AlSnTi₄ [C2/m] | DFT (r2SCAN) | per-atom electron population of the occupied Sn(5p) states: 3.1 | band center ε_5p − EF of occupied Sn states: -3.27 eV
Ti2GeN [P63/mmc] | DFT (r2SCAN) | per-atom electron population of the occupied N(2p) states: 4.1 | band center ε_2p − EF of occupied N states: -5.77 eV